Relaxed structures from a DFT study of As on O's site at the threading mixed (a+c) dislocation in ZnO (P63mc)

They can include metastable forms and reference structures, such as a clean host or a free molecule. Learned potentials proposed many of the starting structures, and made any amorphous part.

The defect in the dipole's cell (AsO335Zn336, charge +2, net moment 1 μB), relaxed in r2SCAN:
672
Lattice="19.4025 -19.5811 2.2742 19.1206 19.5811 -3.3933 0 0 10.4225" pbc="T T T"
O 13.89 12.141 -2.121
O 23.57 12.142 -1.975
O 21.911 9.317 -1.949
O 17.123 12.095 -1.925
O 20.367 12.11 -1.887
Zn 28.356 7.545 -1.767
O 18.944 14.908 -1.751
O 22.161 14.937 -1.785
O 15.675 14.981 -1.803
Zn 13.845 10.192 -1.584
Zn 26.735 10.287 -1.612
O 20.891 17.726 -1.556
Zn 15.422 7.311 -1.478
O 17.696 17.727 -1.519
Zn 26.893 4.779 -1.376
Zn 25.163 7.513 -1.429
Zn 17.046 10.187 -1.366
Zn 23.53 10.278 -1.378
Zn 25.196 13.084 -1.394
Zn 18.701 7.41 -1.29
Zn 21.952 7.476 -1.275
Zn 20.297 10.231 -1.298
Zn 15.505 13.047 -1.339
Zn 21.984 13.051 -1.252
Zn 23.715 4.725 -1.158
Zn 18.749 13.009 -1.231
Zn 20.507 4.675 -1.106
Zn 17.356 15.829 -1.072
Zn 20.567 15.836 -1.07
Zn 28.883 2.134 -1.028
Zn 35.731 0.895 -0.92
Zn 32.528 1.207 -0.904
Zn 25.683 2.005 -0.935
Zn 19.342 1.908 -0.83
Zn 22.524 1.929 -0.849
Zn 19.318 18.635 -0.82
Zn 24.44 -0.85 -0.554
Zn 27.475 -0.67 -0.64
O 32.956 4.821 -0.649
O 8.447 1.949 -0.503
O 11.651 1.889 -0.529
Zn 34.596 3.723 -0.396
O 7.211 4.71 -0.268
Zn 26.475 -3.612 -0.157
Zn 13.008 0.559 -0.219
O 10.546 4.619 -0.107
O 9.026 7.472 -0.054
Zn 6.843 0.944 0.029
Zn 10.026 0.883 0.006
O 29.863 4.829 0.044
Zn 17.035 -3.737 0.139
Zn 3.642 0.931 0.061
O 10.702 10.298 0.115
Zn 28.363 -6.387 0.199
O 12.304 7.364 0.21
O 28.262 7.574 0.198
Zn 5.575 3.74 0.267
Zn 8.825 3.713 0.326
O 13.955 4.389 0.366
O 13.902 10.218 0.405
O 26.665 10.324 0.355
Zn 12.121 3.56 0.529
Zn 31.596 4.183 0.453
Zn 7.352 6.536 0.459
O 15.481 7.319 0.517
O 25.125 7.507 0.539
O 12.359 -4.704 0.637
O 26.864 4.731 0.592
Zn 10.586 6.449 0.636
Zn 29.937 6.713 0.63
O 17.073 10.206 0.621
O 23.492 10.301 0.595
O 15.56 13.076 0.649
O 25.131 13.138 0.578
Zn 15.592 -6.558 0.682
Zn 31.623 -6.621 0.706
As 31.251 -3.997 0.679
O 18.724 7.398 0.694
O 21.948 7.463 0.7
O 20.291 10.25 0.68
O 21.949 13.097 0.725
O 10.756 -7.463 0.798
O 33.936 -1.701 0.773
O 17.25 4.534 0.782
O 23.729 4.677 0.814
Zn 28.34 9.433 0.815
O 18.75 13.057 0.752
Zn 14.024 -9.323 0.943
O 29.028 1.985 0.946
O 20.527 4.629 0.876
Zn 12.234 9.237 0.86
O 17.343 15.886 0.913
O 20.531 15.897 0.91
Zn 14.059 -3.894 1.041
O 30.77 -1.229 0.952
O 25.766 1.911 1.043
Zn 13.825 6.296 0.968
O 35.733 1.027 1.067
O 32.498 1.266 1.076
O 22.572 1.865 1.13
Zn 26.779 6.63 1.079
Zn 15.448 9.195 1.137
Zn 25.135 9.376 1.131
Zn 13.935 12.047 1.102
O 7.6 -7.44 1.188
Zn 12.438 -6.564 1.218
O 9.305 -4.67 1.21
O 16.166 1.713 1.179
O 19.372 1.832 1.153
Zn 28.49 3.877 1.162
O 19.257 18.697 1.155
Zn 33.633 -3.564 1.263
O 27.603 -0.796 1.305
Zn 17.095 6.444 1.277
Zn 23.582 6.57 1.32
Zn 18.691 9.277 1.289
Zn 21.928 9.338 1.29
Zn 17.143 12.055 1.296
Zn 20.377 12.1 1.346
Zn 23.588 12.146 1.266
Zn 10.832 -9.308 1.402
O 24.523 -0.926 1.422
Zn 15.579 3.612 1.363
Zn 20.358 6.526 1.383
Zn 15.758 14.863 1.449
O 6.213 -4.616 1.482
O 11.329 -1.935 1.514
O 14.92 -1.383 1.54
O 18.121 -1.019 1.545
O 21.337 -0.95 1.476
Zn 35.579 -0.886 1.507
Zn 25.348 3.798 1.46
Zn 18.957 14.877 1.485
Zn 22.161 14.915 1.453
Zn 32.484 -0.68 1.602
Zn 18.9 3.722 1.554
Zn 22.153 3.753 1.568
O 34.503 3.833 1.56
Zn 9.263 -6.551 1.703
O 8.168 -1.805 1.664
O 12.967 0.592 1.735
Zn 17.688 17.67 1.72
Zn 20.879 17.69 1.68
Zn 10.956 -3.825 1.763
O 23.397 -3.73 1.776
O 26.731 -3.695 1.841
O 4.97 -1.816 1.774
Zn 24.193 0.983 1.828
Zn 27.422 1.127 1.758
O 20.162 -3.75 1.85
Zn 17.819 0.904 1.919
Zn 20.987 0.955 1.882
Zn 30.773 1.835 1.859
Zn 34.181 1.927 1.88
O 23.343 -14.871 1.981
O 21.932 -6.533 2.028
O 25.185 -6.501 2.005
Zn 29.249 -1.542 1.965
O 3.663 0.976 2.041
O 6.871 0.999 2.007
O 10.046 0.966 1.977
O 20.12 -14.885 2.062
O 21.899 -12.102 2.127
O 25.148 -12.08 2.104
O 23.586 -9.302 2.111
O 16.985 -3.876 2.099
Zn 7.837 -3.695 2.096
Zn 14.851 0.627 2.1
O 20.353 -9.334 2.212
O 26.852 -9.274 2.175
O 18.719 -6.579 2.221
O 28.471 -6.418 2.198
Zn 22.944 -1.837 2.191
Zn 26.124 -1.802 2.154
O 5.598 3.791 2.249
O 16.952 -14.846 2.271
O 18.689 -12.093 2.298
O 30.367 -3.97 2.252
Zn 4.653 -3.703 2.255
Zn 19.759 -1.854 2.258
Zn 13.047 -1.449 2.337
Zn 9.83 -0.961 2.35
O 31.385 3.748 2.288
O 8.868 3.789 2.314
Zn 19.836 -18.684 2.395
Zn 16.583 -1.97 2.362
Zn 6.596 -0.905 2.446
O 7.375 6.582 2.439
O 17.139 -9.31 2.485
Zn 21.793 -4.633 2.513
Zn 25.037 -4.597 2.481
Zn 3.384 -0.921 2.516
O 12.205 3.677 2.531
Zn 21.758 -15.867 2.573
O 15.517 -12.044 2.632
O 15.509 -6.533 2.645
Zn 33.104 4.694 2.621
O 10.63 6.5 2.622
O 29.864 6.586 2.593
Zn 18.576 -15.897 2.698
Zn 23.534 -13.046 2.696
Zn 23.565 -7.418 2.678
Zn 26.799 -7.379 2.726
O 31.778 -6.49 2.685
Zn 18.65 -4.681 2.697
Zn 28.385 -4.495 2.688
Zn 11.732 1.738 2.693
Zn 5.278 1.894 2.729
Zn 8.489 1.879 2.73
Zn 20.328 -13.067 2.791
Zn 21.995 -10.251 2.78
Zn 25.208 -10.22 2.751
Zn 20.372 -7.46 2.79
Zn 2.072 1.868 2.772
O 28.271 9.361 2.779
Zn 28.428 -10.248 2.879
O 13.938 -9.287 2.907
O 13.863 -3.652 2.899
O 12.281 9.261 2.856
Zn 17.161 -13.046 3.041
Zn 18.795 -10.25 2.967
Zn 30.015 -7.407 3.007
Zn 7.227 4.675 2.958
O 13.881 6.31 2.971
O 26.717 6.539 3.047
O 12.33 -12.023 3.119
Zn 17.187 -7.445 3.087
O 28.391 3.708 3.134
Zn 10.527 4.568 3.106
O 15.473 9.209 3.13
O 25.096 9.333 3.1
O 13.932 12.115 3.093
O 12.348 -6.487 3.186
Zn 15.517 -4.644 3.192
O 33.565 -3.629 3.23
Zn 8.993 7.451 3.166
O 23.573 12.14 3.237
Zn 15.62 -10.204 3.319
Zn 30.018 4.786 3.287
O 17.126 6.417 3.265
O 23.548 6.51 3.291
O 18.7 9.269 3.271
O 21.914 9.313 3.263
Zn 10.642 10.26 3.345
O 17.143 12.08 3.285
O 20.374 12.107 3.324
O 10.746 -9.256 3.368
O 15.644 3.54 3.368
O 25.293 3.705 3.429
O 20.354 6.484 3.361
Zn 12.238 7.336 3.419
Zn 28.354 7.539 3.443
O 15.706 14.931 3.435
O 22.161 14.937 3.429
Zn 14.03 -12.917 3.488
Zn 31.91 -4.675 3.47
O 35.51 -0.845 3.479
O 32.472 -0.645 3.543
O 18.911 3.658 3.541
O 22.127 3.681 3.547
Zn 13.837 4.379 3.548
O 18.944 14.909 3.469
Zn 14.022 -7.438 3.554
Zn 13.843 10.19 3.648
Zn 26.736 10.284 3.599
O 9.175 -6.484 3.67
O 10.815 -3.692 3.725
O 27.339 0.998 3.729
O 30.59 1.241 3.721
Zn 15.423 7.305 3.737
O 17.676 17.716 3.702
O 20.884 17.726 3.66
Zn 12.426 -10.171 3.773
O 29.125 -1.828 3.833
O 24.131 0.896 3.808
Zn 26.897 4.764 3.836
Zn 25.167 7.506 3.782
Zn 17.052 10.176 3.848
Zn 23.533 10.276 3.834
Zn 25.199 13.082 3.818
Zn 12.526 -4.652 3.887
O 17.78 0.832 3.894
O 20.945 0.875 3.86
O 34.156 2.058 3.863
Zn 18.705 7.404 3.923
Zn 21.957 7.471 3.937
Zn 20.301 10.228 3.915
Zn 15.523 13.007 3.898
Zn 10.856 -7.417 4.046
Zn 33.901 -1.827 4.036
Zn 17.212 4.585 3.994
Zn 18.757 13.007 3.983
Zn 21.989 13.05 3.962
O 7.745 -3.615 4.066
O 26.062 -1.897 4.122
O 14.772 0.574 4.058
Zn 20.511 4.67 4.106
Zn 23.725 4.713 4.053
Zn 20.567 15.834 4.147
O 4.59 -3.637 4.23
O 19.71 -1.932 4.234
O 22.898 -1.915 4.165
Zn 30.643 -0.708 4.238
Zn 28.907 2.093 4.188
Zn 17.347 15.818 4.166
O 16.588 -2.1 4.336
O 12.961 -1.318 4.298
O 9.738 -0.869 4.334
Zn 35.744 0.924 4.305
Zn 32.499 1.206 4.33
Zn 25.708 1.972 4.275
O 19.846 -18.626 4.377
Zn 7.644 -7.426 4.435
O 6.519 -0.83 4.425
Zn 16.148 1.846 4.391
Zn 19.348 1.904 4.381
Zn 22.535 1.921 4.36
Zn 19.303 18.63 4.39
Zn 9.341 -4.7 4.46
O 21.733 -4.683 4.488
O 25.005 -4.649 4.461
O 3.32 -0.856 4.493
Zn 27.613 -0.776 4.527
O 21.763 -15.821 4.552
O 32.966 4.848 4.555
O 18.556 -15.828 4.673
O 23.534 -13.008 4.673
O 25.217 -10.198 4.73
O 23.546 -7.43 4.657
O 26.83 -7.376 4.715
O 18.553 -4.747 4.663
Zn 6.215 -4.636 4.725
O 28.439 -4.503 4.7
Zn 21.305 -0.881 4.705
Zn 24.475 -0.856 4.664
O 2.013 1.921 4.749
O 5.23 1.948 4.707
O 8.452 1.947 4.708
O 11.655 1.888 4.683
O 20.3 -13.03 4.765
O 21.968 -10.235 4.754
O 20.31 -7.477 4.76
Zn 11.249 -2.066 4.758
Zn 14.89 -1.305 4.772
Zn 18.101 -0.911 4.769
Zn 34.595 3.741 4.81
O 18.734 -10.246 4.936
O 28.463 -10.221 4.864
Zn 8.135 -1.861 4.897
O 7.212 4.704 4.943
O 17.093 -13.013 5.007
O 30.09 -7.409 4.993
Zn 23.354 -3.675 4.98
Zn 26.613 -3.623 4.974
Zn 4.949 -1.853 5.008
Zn 13.011 0.557 4.992
Zn 18.278 -17.72 5.142
O 17.088 -7.49 5.053
O 15.357 -4.756 5.147
Zn 20.153 -3.673 5.078
O 10.549 4.617 5.105
Zn 23.387 -14.901 5.212
Zn 25.153 -6.462 5.244
Zn 6.848 0.943 5.241
Zn 10.03 0.882 5.218
O 29.848 4.845 5.249
O 9.025 7.459 5.156
Zn 20.194 -14.917 5.3
Zn 25.15 -12.085 5.33
O 15.522 -10.246 5.282
Zn 23.585 -9.282 5.34
Zn 21.928 -6.484 5.262
Zn 17.044 -3.741 5.348
Zn 3.648 0.932 5.273
O 10.692 10.28 5.338
O 13.899 -13.019 5.446
Zn 21.935 -12.105 5.364
Zn 26.819 -9.258 5.387
Zn 28.418 -6.416 5.371
O 31.764 -4.518 5.449
Zn 30.004 -3.433 5.382
O 12.306 7.364 5.42
O 28.254 7.583 5.407
Zn 17.063 -14.897 5.52
Zn 18.757 -12.105 5.542
Zn 20.385 -9.31 5.452
O 13.91 -7.494 5.517
Zn 18.751 -6.525 5.465
Zn 5.576 3.738 5.478
Zn 8.827 3.711 5.537
O 13.956 4.392 5.577
O 13.878 10.261 5.637
O 26.66 10.329 5.566
O 12.332 -10.236 5.737
Zn 17.201 -9.319 5.73
Zn 12.124 3.559 5.74
Zn 31.594 4.251 5.656
Zn 7.35 6.53 5.669
O 15.475 7.337 5.732
O 25.121 7.511 5.749
Zn 31.656 -6.547 5.795
O 12.36 -4.706 5.848
O 26.86 4.737 5.802
Zn 10.588 6.446 5.846
Zn 29.929 6.728 5.842
O 17.063 10.224 5.834
O 23.487 10.306 5.806
O 25.125 13.141 5.79
Zn 15.597 -12.096 5.879
Zn 15.595 -6.559 5.893
O 18.72 7.408 5.907
O 21.945 7.468 5.911
O 20.284 10.257 5.893
O 15.506 13.091 5.882
O 21.938 13.1 5.937
O 10.757 -7.465 6.01
O 33.887 -1.766 6.014
O 30.754 -1.562 6.004
O 17.247 4.543 5.993
O 23.727 4.681 6.024
Zn 28.335 9.44 6.027
O 18.726 13.061 5.964
O 20.525 4.635 6.088
Zn 12.231 9.235 6.072
O 17.248 15.875 6.146
O 20.495 15.894 6.126
Zn 14.023 -9.324 6.154
Zn 14.062 -3.899 6.249
Zn 33.512 -3.665 6.241
O 29.038 1.99 6.162
Zn 13.827 6.299 6.18
O 35.718 0.989 6.289
O 32.452 1.178 6.308
O 22.57 1.871 6.34
O 25.766 1.913 6.251
Zn 26.775 6.634 6.29
Zn 15.431 9.222 6.34
Zn 25.131 9.38 6.342
Zn 13.834 12.127 6.295
Zn 12.436 -12.065 6.366
O 7.601 -7.443 6.399
Zn 12.439 -6.566 6.429
O 9.306 -4.67 6.422
O 16.164 1.716 6.39
O 19.369 1.837 6.364
Zn 28.486 3.881 6.366
O 19.225 18.69 6.366
O 27.625 -0.814 6.497
Zn 17.09 6.455 6.487
Zn 23.578 6.573 6.529
Zn 18.679 9.289 6.5
Zn 21.921 9.343 6.5
Zn 17.105 12.079 6.509
Zn 23.579 12.15 6.477
Zn 10.83 -9.309 6.612
O 24.511 -0.914 6.64
Zn 15.579 3.616 6.573
Zn 20.353 6.532 6.594
Zn 20.359 12.109 6.557
Zn 15.571 14.921 6.614
O 6.213 -4.617 6.694
O 11.329 -1.936 6.726
O 21.327 -0.944 6.685
Zn 35.531 -0.928 6.728
Zn 25.347 3.799 6.664
Zn 18.899 14.886 6.689
Zn 22.138 14.921 6.663
O 14.919 -1.378 6.751
O 18.117 -1.015 6.755
Zn 32.368 -0.783 6.784
Zn 18.897 3.727 6.764
Zn 22.151 3.758 6.778
O 34.493 3.806 6.765
Zn 9.263 -6.552 6.915
O 8.168 -1.806 6.876
O 12.966 0.593 6.946
Zn 27.423 1.107 6.938
Zn 17.641 17.669 6.922
Zn 20.856 17.691 6.887
Zn 10.958 -3.826 6.974
O 23.342 -3.729 6.965
O 26.555 -3.699 6.96
O 4.968 -1.816 6.987
Zn 24.189 0.992 7.04
O 18.211 -17.66 7.119
O 20.142 -3.746 7.056
Zn 17.818 0.907 7.129
Zn 20.984 0.96 7.091
Zn 30.778 1.883 7.081
Zn 34.151 1.893 7.064
O 23.344 -14.877 7.19
O 21.921 -6.535 7.239
O 25.168 -6.513 7.229
Zn 29.249 -1.592 7.173
O 6.87 0.999 7.219
O 10.045 0.966 7.189
O 20.124 -14.882 7.272
O 21.899 -12.105 7.337
O 25.141 -12.098 7.31
O 23.577 -9.312 7.318
O 16.977 -3.873 7.309
Zn 7.838 -3.696 7.307
Zn 26.113 -1.798 7.344
Zn 14.85 0.629 7.311
O 3.66 0.975 7.254
O 20.35 -9.334 7.422
O 26.828 -9.321 7.372
O 18.715 -6.577 7.431
O 28.415 -6.568 7.36
Zn 22.931 -1.836 7.391
O 16.959 -14.839 7.485
O 18.691 -12.09 7.508
Zn 4.654 -3.704 7.469
O 29.802 -3.746 7.495
Zn 19.753 -1.851 7.468
Zn 13.047 -1.452 7.547
O 5.595 3.79 7.461
O 8.868 3.789 7.525
O 31.392 3.777 7.476
Zn 19.843 -18.677 7.609
Zn 16.581 -1.967 7.572
Zn 9.83 -0.962 7.561
O 17.14 -9.305 7.695
Zn 28.036 -4.702 7.718
Zn 21.76 -4.636 7.725
Zn 24.936 -4.607 7.702
Zn 3.38 -0.922 7.729
Zn 6.595 -0.906 7.658
O 12.205 3.677 7.742
O 7.372 6.579 7.651
Zn 21.76 -15.868 7.786
O 15.523 -12.033 7.84
O 31.677 -6.449 7.801
Zn 33.119 4.689 7.838
O 10.63 6.499 7.833
O 29.866 6.596 7.803
Zn 18.582 -15.888 7.915
Zn 23.528 -13.054 7.908
Zn 23.544 -7.433 7.889
O 15.506 -6.53 7.857
Zn 18.638 -4.68 7.91
Zn 31.558 -4.509 7.868
Zn 11.731 1.738 7.904
Zn 5.276 1.892 7.941
Zn 8.489 1.878 7.941
Zn 20.327 -13.065 8.003
Zn 21.987 -10.256 7.992
Zn 25.187 -10.246 7.965
Zn 20.363 -7.463 8.003
Zn 26.746 -7.454 7.964
Zn 2.065 1.864 7.984
O 28.271 9.366 7.991
Zn 28.417 -10.262 8.085
O 13.937 -9.283 8.118
O 13.858 -3.648 8.106
O 12.273 9.265 8.068
Zn 18.793 -10.248 8.179
Zn 29.992 -7.422 8.223
Zn 7.226 4.672 8.17
O 13.88 6.313 8.183
Zn 17.163 -13.039 8.253
O 12.328 -12.018 8.332
Zn 17.185 -7.442 8.299
O 33.297 -3.677 8.29
O 28.392 3.743 8.336
Zn 10.527 4.567 8.318
O 26.715 6.552 8.258
O 15.473 9.215 8.333
O 25.094 9.338 8.31
O 12.346 -6.484 8.397
Zn 15.512 -4.641 8.405
Zn 8.99 7.444 8.378
Zn 15.621 -10.196 8.53
Zn 30.028 4.8 8.504
O 17.124 6.421 8.474
O 23.544 6.519 8.501
O 18.694 9.276 8.482
Zn 10.625 10.252 8.546
O 10.743 -9.253 8.579
O 15.644 3.543 8.579
O 25.285 3.729 8.635
O 20.351 6.489 8.572
Zn 12.236 7.337 8.632
Zn 14.037 -12.894 8.702
O 35.431 -0.885 8.697
O 32.378 -0.661 8.727
Zn 14.02 -7.435 8.765
O 18.908 3.662 8.752
O 22.122 3.687 8.757
Zn 13.836 4.381 8.76
O 9.171 -6.481 8.882
O 10.812 -3.691 8.936
O 27.31 1.057 8.913
Zn 12.423 -10.164 8.984
O 24.12 0.907 9.021
O 30.609 1.353 8.958
O 34.173 2.053 9.046
Zn 12.524 -4.649 9.099
O 29.067 -1.563 9.076
O 17.776 0.835 9.104
O 20.938 0.88 9.069
Zn 33.784 -1.881 9.207
Zn 17.21 4.589 9.205
Zn 10.853 -7.413 9.258
O 7.738 -3.614 9.278
O 26.03 -1.896 9.326
O 14.769 0.577 9.27
O 4.575 -3.637 9.443
O 19.699 -1.93 9.446
O 22.873 -1.914 9.371
Zn 29.56 -3.378 9.533
O 16.582 -2.098 9.547
O 12.958 -1.317 9.509
O 9.733 -0.868 9.546
O 19.837 -18.631 9.59
Zn 7.639 -7.422 9.647
O 6.511 -0.83 9.637
Zn 30.609 -0.538 9.597
Zn 16.145 1.849 9.603
Zn 9.336 -4.697 9.671
O 21.699 -4.689 9.701
O 24.915 -4.655 9.686
O 28.077 -4.619 9.737
O 3.304 -0.858 9.706
O 21.758 -15.824 9.765
O 18.549 -15.841 9.889
O 23.529 -13.014 9.886
O 25.205 -10.21 9.945
O 23.526 -7.444 9.865
O 26.805 -7.409 9.949
O 18.539 -4.75 9.876
Zn 6.205 -4.633 9.936
Zn 21.288 -0.874 9.918
O 5.226 1.949 9.918
O 20.295 -13.037 9.977
O 21.961 -10.242 9.966
O 20.3 -7.484 9.972
Zn 11.245 -2.064 9.969
Zn 14.886 -1.302 9.983
Zn 18.093 -0.906 9.981
O 2.006 1.919 9.961
O 18.729 -10.252 10.149
O 28.452 -10.229 10.073
Zn 8.129 -1.859 10.108
O 17.087 -13.025 10.22
O 30.061 -7.389 10.231
Zn 23.294 -3.664 10.215
Zn 4.938 -1.851 10.218
O 17.083 -7.493 10.265
Zn 20.13 -3.669 10.295
Zn 18.262 -17.735 10.354
Zn 23.383 -14.907 10.426
Zn 25.133 -6.473 10.444
O 15.35 -4.754 10.359
Zn 20.186 -14.924 10.513
Zn 25.145 -12.095 10.546
O 15.521 -10.249 10.494
Zn 21.917 -6.489 10.475
Zn 21.929 -12.112 10.577
Zn 23.576 -9.291 10.557
Zn 26.806 -9.281 10.613
Zn 17.05 -14.912 10.728
O 13.903 -13.024 10.659
Zn 20.379 -9.315 10.666
O 13.908 -7.493 10.728
Zn 18.746 -6.526 10.678
Zn 18.752 -12.112 10.754
O 12.333 -10.233 10.947
Zn 17.199 -9.321 10.943
Zn 15.6 -12.097 11.095
Zn 12.441 -12.063 11.576
O 18.2 -17.675 12.33
